DFT results

formula, system, functional, remark, result
vdW stack of 4 MoS2 layers in AbA-BaB-AcA-CaC registry, "site order: bottom to top, uppercase = anion", r2SCAN+rVV10, not checked against measurements, mean electrostatic potential at layer 2's atoms minus layer 1's (from the bottom) 7.6 mV; electron transfer upward from layer 1 to layer 2 -0.10 ×10¹² cm⁻²; mean electrostatic potential at layer 3's atoms minus layer 2's (from the bottom) -55.7 mV; electron transfer upward from layer 2 to layer 3 1.77 ×10¹² cm⁻²; mean electrostatic potential at layer 4's atoms minus layer 3's (from the bottom) -8.5 mV; electron transfer upward from layer 3 to layer 4 0.05 ×10¹² cm⁻²
a 5-layer stack of BN in Ab Ba Ab Ba Ab stacking, "sites lettered from the bottom, anions in capitals", LDA, not checked against measurements, mean electrostatic potential at layer 2's atoms minus layer 1's (from the bottom) 17.2 mV; mean electrostatic potential at layer 3's atoms minus layer 2's (from the bottom) 0.2 mV; mean electrostatic potential at layer 4's atoms minus layer 3's (from the bottom) -0.2 mV; mean electrostatic potential at layer 5's atoms minus layer 4's (from the bottom) -17.2 mV
4-layer stack of H-MoTe2 in AbA BcB AbA BaB stacking, "site order: bottom to top, uppercase = anion", HSE06 on r2SCAN+rVV10 geometries, not checked against measurements, mean electrostatic potential at layer 2's atoms minus layer 1's (from the bottom) -40.9 mV; mean electrostatic potential at layer 3's atoms minus layer 2's (from the bottom) 49.5 mV; mean electrostatic potential at layer 4's atoms minus layer 3's (from the bottom) -7.3 mV
"few-layer WS2 (N = 3, stacking order AbA BcB CbC)", "site order: bottom to top, uppercase = anion", HSE06 on r2SCAN+rVV10 geometries, not checked against measurements, mean electrostatic potential at layer 2's atoms minus layer 1's (from the bottom) -42.7 mV; mean electrostatic potential at layer 3's atoms minus layer 2's (from the bottom) -6.2 mV